{"compound": "Sb-doped 3C-SiC (F-43m) with 3.12% of the C sites substituted (1.5×10²¹ cm⁻³)", "system": "non-SOC calculation, ordered array of neutral impurities, host at its undoped r2SCAN lattice constants", "method": "LAK on r2SCAN geometries", "remark": "the same calculation in HSE06 missed its lab check", "calculated change in the band gap (undoped host with as many electrons in jellium) [eV]": -0.051, "optical effective mass (undoped host with as many electrons in jellium) [m_e]": 0.377, "unscreened plasma energy (undoped host with as many electrons in jellium) [eV]": 2.35}
{"compound": "2H-MoS2 (P63/mmc) with V on 2% of the Mo sites (3.7×10²⁰ cm⁻³)", "system": "bulk layered crystal, periodic array of neutral dopants, at the undoped r2SCAN+rVV10 lattice, no spin-orbit coupling", "method": "r2SCAN on r2SCAN+rVV10 geometries", "remark": "the same calculation in HSE06 missed its lab check", "calculated change in the band gap (undoped host with as many holes in jellium) [eV]": 0.004, "optical effective mass (undoped host with as many holes in jellium) [m_e]": 0.787, "unscreened plasma energy (undoped host with as many holes in jellium) [eV]": 0.804}